Within HSE06, Zr3PbO8 [I-42m, tetragonal] is found to have a calculated maximum bandgap in the neighbourhood of the Fermi energy of 3.840 eV and a calculated energy gap between occupied and unoccupied states of 3.840 eV.